According to r²SCAN, a Si dangling bond (backed by two Si and one Ge, a model of the Pb1 centre) with added Cl near the interface of SiO2/Si0.75Ge0.25(001) interface with the Si0.75Ge0.25 strained to Si (Si0.75Ge0.25 side of interface 1, d = 1.0 Å) (remark: one site in one model; shallow levels aren't counted; a lower structure may be missing; its depth differs with its charge) has a defect charge q stable over the whole Si0.75Ge0.25 bandgap of 0.00 e. At the RPBE level, isolated Ag(ads) on biaxially strained Rh(111) (ε = −3%, compressive) (remark: not checked against measurements) shows a lowest hopping diffusion barrier of 0.058 eV. According to LAK on r²SCAN geometries, an H atom (neighbours Ga at 1.63 Å (which has 3 O), In at 1.94 Å (3 O); nearest O at 2.64 and 2.77 Å) at an O vacancy holding two H (charge 0; as two H on metals; the missing O was bonded to 2 In and 1 Ga; nearest metals In at 1.8 Å, Ga at 2.0 Å, In at 2.9 Å, Zn at 3.1 Å and In at 3.3 Å) in amorphous multicomponent oxide with In, Ga and Zn cations in a mole ratio of 3:1:1 (remark: such values missed their lab check, which had only other elements; a learned potential made the glass; includes a lasting rearrangement of the glass) has a ²H QCC (C_Q) of 0.080 MHz and a quadrupolar asymmetry of 0.20. At the DD-r²SCAN + one-dimensional multiphonon theory with HSE06 coupling level, Cl(P) in zinc-blende gallium phosphide (#216) (total magnetic moment 1 μB for q = +1 and 0 μB for q = 0) (remark: one charge is never the lowest (negative U); one vibration describes it poorly; from an extrapolated curve; such values missed their lab check badly, and real capture can be far faster) shows a hole trapping cross-section at 300 K, direct multiphonon mechanism, trap charge 0 before capture of 8.4e-15 cm². At the LAK on r²SCAN geometries level, an O atom (bonded to 1 In, 1 Ga and 2 Zn; 3.78 Å from the defect) at an O vacancy with one H 3.3 Å away (charge -1; as H on metal; the missing O was bonded to 2 Ga and 1 Zn; the metals nearest to the vacant site are In at 1.5 Å, Ga at 1.8 Å, Zn at 2.1 Å, In at 3.2 Å and Ga at 3.3 Å) in amorphous multicomponent oxide with In, Ga and Zn cations in a mole ratio of 1:2:1 (remark: such values missed their lab check; a learned potential made the glass; metals trap two of the electrons, and in HSE06 such forms are almost never as stable as charge +1; the sign means little, as η is near 1) shows a ¹⁷O quadrupolar coupling constant C_Q of -2.28 MHz. At the PBEsol on HSE06 geometries level, Co on La's site in hexagonal La2O3 (P-3m1) (charge +1, spin 5/2, about C3v symmetry, nucleus: La with 7 O at 2.36 to 2.67 Å, 3.99 Å from the atom with the most spin, mean of 6 alike) shows a ∫(ρ↑ − ρ↓) dV over the atom's Voronoi cell of 0.008 electrons. At the HSE level, Au on Zr's site in monoclinic ZrO2 (P21/c) (charge 0, spin 1/2, about C1 symmetry, nucleus: Zr with 7 O at 2.05 to 2.29 Å, 2.12 Å from the atom with the most spin) (remark: this charge is never the stable one; the isotropic part is numerically unsure by about 3 MHz; the isotropic part lacks core polarization) shows an A(⁹¹Zr) principal value (smallest in magnitude) of 10.5 MHz, an intermediate-magnitude principal value of the ⁹¹Zr hyperfine tensor of 11.7 MHz and a largest-magnitude principal value of the ⁹¹Zr hyperfine tensor of 13.2 MHz. According to TASK, a near-interface Si vacancy in Si2N2O/Si(001) (located in Si, interface 1 at a distance of 3.5 Å) (remark: one site in one model; one charge is only metastable; a broken-symmetry spin state; the same calculation in HSE06 missed its lab check) has a +1/0 CTL with respect to the VBM of Si of -0.21 eV. According to HSE06 ΔSCF on r²SCAN+rVV10 geometries, an N atom (in NH2; bonded to 2 H, and to Ga of the surface) of the adsorbed product of the step NH3 → NH2* + H* (NH3 dissociates at a bond to H) on clean GaAs(110) (adsorbed at a surface density of 0.74 × 10¹⁴ per cm²) (remark: its lab check passed, but had no case like this; the product may have lower forms) has a N 1s core ionization energy (relative to the vacuum level of the surface with no adsorbate, calibrated using one experimental peak) of 401.82 eV. At the ωB97M-V/SMD//B3LYP-D4 level, the breaking of the Zr-O bond by aqueous F⁻ in zirconium silicate modeled as the cluster Zr(OSiH3)2(OH)-OSiH3 (microsolvated by 3 extra waters, 1 mol/L etchant, metal binds the entering ligand first) (remark: this method missed its lab check; the metal has fewer neighbors than in many solids, so may react far more easily than its film; the metal may hold too few waters; ωB97M-V's barriers on metals are below measured ones; forms with a further bridge, which can be much lower, were left out) shows a contribution of the gas-phase electronic energy to Δ‡G at T = 25 °C of 52.2 kJ/mol, an implicit-solvent correction to the activation free energy at 25 °C of 2.0 kJ/mol, a zero-point component ΔE_ZPE of the Gibbs activation energy at 25 °C of -3.5 kJ/mol, a thermal enthalpy contribution to the Gibbs free energy of activation at 25 °C of -1.7 kJ/mol and an entropy term (-TΔS) of the free energy barrier at 25 °C of 4.5 kJ/mol. At the ωB97M-V/SMD//B3LYP-D4 level, the aqueous oxidation of the Ga-P bond of Ga(OH)2(H2O)-PH2 (a cluster model of GaP) by H2O2 with H3O⁺ (3 further explicit waters, etchant at 1 mol/L, its parts already together, multistep oxidation) (remark: this method missed its lab check; includes the metal's uptake of water; the metal may hold too few waters) shows a ΔG_TS1 relative to infinitely separated reactants (transfer of 3 H), 25 °C of 29.3 kJ/mol, a free energy of the first intermediate with respect to the isolated reactants, bond intact and no new non-aqua group on the metal, 25 °C of -17.4 kJ/mol, a Gibbs energy at 25 °C of the 2nd TS (Ga–O bond formation, 2 hydrogen transfers) minus that of the separated reactants of 21.0 kJ/mol and a ΔG(IM2) relative to isolated reactants (bond unbroken, new metal-bound group other than H₂O, T = 25 °C) of -24.1 kJ/mol. At the binary-encounter-Bethe (BEB) theory on G0W0 levels//ωB97X-D3(BJ) level, gaseous SiCl2(AsH3) (name: (arsine)dichlorosilicon) (remark: not checked against measurements) shows a k_ion (Maxwellian electrons, kBT = 2 eV) of 6.5e-16 m³/s, a k_ion (Maxwellian electrons, kBT = 3 eV) of 4.7e-15 m³/s, a k_ion (Maxwellian electrons, kBT = 5 eV) of 2.8e-14 m³/s and a k_ion (Maxwellian electrons, kBT = 10 eV) of 1.3e-13 m³/s. According to optB88-vdW//rev-vdW-DF2, ligand detachment on Al-terminated NiAl(100) (Al(N(CH3)2) → Al + N(CH3)2, all species adsorbed) (remark: this method puts whole depositions too far uphill) has a reaction energy for separately adsorbed reactants and products of -0.45 eV. At the rev-vdW-DF2 on r²SCAN+rVV10 geometries level, the reaction Si-O + HCl → Si-Cl + H-O of one molecule with one Si-O bond in amorphous SiOₓ with x = 1.75 (modelled as Si40O70) (at one 1.64 Å bond picked for a low product, with the attacked Si bonded to 3 O and 1 Si, and the leaving O to 2 Si at an angle of 139° to the bond) (remark: the same calculation in r2SCAN+rVV10 missed its lab check on reaction energies; the glass is a bond-switching model) shows a net reaction energy E_rxn (reference: molecule in vacuum and empty glass matrix, negative values favorable) of -0.16 eV. At the ωB97X-D3(BJ) level, gaseous VCl3(NEt2)⁻ (triplet, anion of: trichloro(diethylamido)vanadium) shows a zero-point energy of 3.879 eV. According to GGA-PBEsol, an isolated Y adatom on graphene (remark: the same calculation in r2SCAN+rVV10 missed its lab check on barriers; assumes that the spin changes freely along the path) has a lowest hopping diffusion barrier of 0.361 eV. According to PBE0-D3(BJ)//ωB97X-D3(BJ), the precursor complex in the gas-phase ligand metathesis of Al(CH3)2Cl with SiH(CH3)3 giving AlH(CH3)Cl and Si(CH3)4 (spin-zero state) (remark: not checked against measurements) has a relative enthalpy ΔH at 298 K (isolated reactants taken as zero) of -42.7 kJ/mol. According to rev-vdW-DF2, HF adsorbed on Al-terminated Al3Ti(110) precovered with 15.0 F per nm² (1.4 nm² cell) (remark: this method missed its lab check on clean surfaces; the surface itself rearranges; the layer rearranges into a lower form than its reference; may include a further rebuilding of the surface) has an energy of adsorption (negative = exothermic) of -0.21 eV and a change in adsorbate binding energy from the clean surface (positive = weakened, negative = strengthened) of 0.05 eV. According to HSE, a vacancy of Al next to interstitial H in theta-Al2O3 (C2/m) (charge 0, spin 1, on the Al site with 4 O at a mean 1.77 Å, about C1 symmetry, nucleus: Al with 4 O at 1.75 to 1.80 Å, 3.4 Å from the atom with the most spin) (remark: the isotropic part lacks core polarization) has an a_iso(²⁷Al) of -7.96 MHz and a ²⁷Al dipolar hyperfine coupling b (A∥ = a_iso + 2b) of -0.33 MHz. At the r²SCAN+rVV10 + transition-state theory with a kT/h prefactor level, a regular Si–Si linkage near the (001) Si/SiO2 interface (model #3) (1.6 Å into the Si from interface 1, total charge 0, reaction: Si-Si + NH3 → Si-NH2 + H-Si) (remark: one path at one site in one model; more than one step, with one saddle converged; not checked against measurements) shows a common logarithm of the forward rate coefficient in s⁻¹, with zero-point correction, at 125 °C of -19.7, a common logarithm of the forward rate coefficient in s⁻¹, with zero-point correction, at 400 °C of -6.1, a log10 kr (s⁻¹, ZPE-corrected, T = 125 °C) of -7.6 and a log10 kr (s⁻¹, ZPE-corrected, T = 400 °C) of 1.0. At the harmonic transition-state theory on optB88-vdW//rev-vdW-DF2 level, SiH3Cl(ads) → SiH2Cl(ads) + H(ads) on TiSi2(111) (C54 phase, Si termination, I precoverage 5.9 nm⁻²) (simulation cell of 1.36 nm² in the surface plane) (remark: the same calculation in rev-vdW-DF2 missed its lab check on clean surfaces' barriers; the layer has a lower arrangement that the search missed; the saddle has no imaginary mode on a rigid slab; the surface itself rearranges; the layer rearranges into a higher form than its reference, and a lower one may exist; any barrier to entering the layer is left out) shows a log₁₀ of the reaction probability per gas-surface collision at 300 °C, without blocking by the layer of -6.4. According to DD-r²SCAN, the Ga(Ge)–H(i) complex in tetragonal germanium dioxide (minimum-energy configuration at every charge state) (remark: not checked against measurements) has a lowest eigenvalue of the elastic dipole tensor in charge state 0 (positive for lattice expansion) of 5.1 eV, a second-largest principal component of the elastic dipole tensor for charge state 0 (positive if the defect expands the lattice) of 8.6 eV and a maximum eigenvalue of the elastic dipole tensor Pij for q = 0 (positive = expansive) of 12.2 eV. According to r²SCAN+rVV10//rev-vdW-DF2, the reaction HCOOH* → CHOH* + O* on Ru(10-15) precovered with 1.2 chd per nm² (1.69 nm² cell, chd: 1,3-cyclohexadiene) (remark: the same calculation in rev-vdW-DF2 missed its lab check on clean surfaces' barriers) has an activation barrier relative to the adsorbed reactant of 0.72 eV and a reverse Ea relative to isolated adsorbed products of 1.61 eV. At the r²SCAN+rVV10 level, InMe3 adsorbed on bare RuO2(110) (coverage 0.85 per nm², intact) (remark: the slab's magnetism is unchecked; the slab's magnetism is probably much exaggerated; at best metastable, as a reacted form is lower in r2SCAN+rVV10) shows a net charge of the adsorbed species by Bader partitioning of 0.27 e, a change in surface work function due to the adsorbate of -1.01 eV and an absolute value of the Hirshfeld magnetic moment on the adsorbate of 0.00 μB. According to r²SCAN with semicore states, an O atom (bonded to 4 In at 2.15 to 2.56 Å) in amorphous multicomponent oxide with In, Ga and Zn cations in a mole ratio of 3:2:1 (melt-quench model no. 3, without defects) (remark: such values missed their lab check; a learned potential made the glass) has a ¹⁷O quadrupolar coupling constant C_Q of 3.62 MHz. At the HSE06 (partly with r²SCAN force constants) + T-matrix and Boltzmann transport level, Sb(Mg) in rock-salt magnesium oxide (charge state -1, free-carrier scattering neglected, defect concentration 1 × 10²⁰ cm⁻³) (remark: the same calculation in r2SCAN missed its lab check on dopants that give free carriers; the defect's scattering is probably a little low; may not be converged in the phonon mesh) shows a lattice thermal conductivity at 300 K with defect scattering from force-constant changes only of 24.2 W/(m·K). At the rev-vdW-DF2 level, the reaction IrCp(CO)2* → Ir(cyclo[CCHCHCHCH])(CO)2* + H* on Ir(100) (remark: this method missed its lab check; an adsorbate's ring lies on the surface, and has nearly left its metal; it probably has a faster way to split) shows an activation barrier relative to the adsorbed reactant of 0.69 eV. According to transition-state theory with Eckart tunneling on PBE0-D3(BJ)//ωB97X-D3(BJ), the MoCl3 + GeH3Cl abstraction channel of the gas-phase MoCl4 + GeH3 reaction (remark: not checked against measurements; overstated, as the saddle lies below the reactants) has a base-10 logarithm of the limiting high-pressure rate constant k∞ in cm³ molecule⁻¹ s⁻¹ at 100 °C of -10.7, a base-10 logarithm of the limiting high-pressure rate constant k∞ in cm³ molecule⁻¹ s⁻¹ at 200 °C of -11.4, a base-10 logarithm of the limiting high-pressure rate constant k∞ in cm³ molecule⁻¹ s⁻¹ at 300 °C of -11.8 and a base-10 logarithm of the limiting high-pressure rate constant k∞ in cm³ molecule⁻¹ s⁻¹ at 400 °C of -12.1. At the transition-state theory with Eckart tunneling on r²SCAN-D4//ωB97X-D3(BJ) level, TaI5 + HBr → TaBrI4 + HI (gas-phase protonolysis) (remark: the same calculation in ωB97M-V missed its lab check on rates) shows a base-10 logarithm of the limiting high-pressure rate constant k∞ in cm³ molecule⁻¹ s⁻¹ at 100 °C of -14.4, a base-10 logarithm of the limiting high-pressure rate constant k∞ in cm³ molecule⁻¹ s⁻¹ at 200 °C of -14.2, a base-10 logarithm of the limiting high-pressure rate constant k∞ in cm³ molecule⁻¹ s⁻¹ at 300 °C of -14.0 and a base-10 logarithm of the limiting high-pressure rate constant k∞ in cm³ molecule⁻¹ s⁻¹ at 400 °C of -13.8. According to HSE, an N vacancy close to the Si3N4/Al0.25Ga0.75N interface for the two polar orientations of Al0.25Ga0.75N (d = 1.4 Å from interface 1 on the Al0.25Ga0.75N side, metal-polar Al0.25Ga0.75N (0001) contacting Si3N4, 4×Ga coordination) (remark: one site in one model; this method missed its lab check) has a thermodynamic charge-state transition energy (+3/+1) from the valence band top of Al0.25Ga0.75N of 0.65 eV, a (+3/+1) charge transition level below the CBM of Al0.25Ga0.75N of 3.07 eV, a trap energy ET − EV for the +3/+1 transition, with respect to the a-Si3N4 valence band of -0.11 eV, an Ec − E(+3/+1), amorphous Si3N4 of 4.55 eV, a thermodynamic charge-state transition energy (+1/0) from the valence band top of Al0.25Ga0.75N of 3.26 eV and a (+1/0) charge transition level below the CBM of Al0.25Ga0.75N of 0.46 eV. According to GGA-PBEsol, the band of the bend of OH bonded to two Hf (the 2nd highest in wavenumber of 4 such; one mode per cell) at the reacting site after the step O-H* + SiCl4 → O-SiCl3* + HCl on hydroxylated monoclinic HfO2(-111), with 2.3 terminal OH and 2.3 bridging OH per nm² (1.3 nm² cell) (remark: not checked against measurements; the product may have lower forms; rough, from few k-points) has an absolute IR intensity A per cell (E ∥ surface, both directions summed) of 130 km/mol. According to r²SCAN, a Zn atom (bonded to 4 O; to 5 O without the defect; 2.10 Å from the defect) at an O vacancy (charge +2; the missing O was bonded to 1 In, 1 Ga and 2 Zn; nearest metals Zn at 2.1 Å, Zn at 2.3 Å, In at 2.4 Å, Ga at 2.4 Å and Zn at 3.3 Å) in amorphous In-Ga-Zn oxide (In:Ga:Zn = 2:1:3) (remark: such values missed their lab check; a learned potential made the glass) has a ⁶⁷Zn NMR quadrupolar coupling parameter C_Q of 24.8 MHz and a quadrupolar asymmetry of 0.68.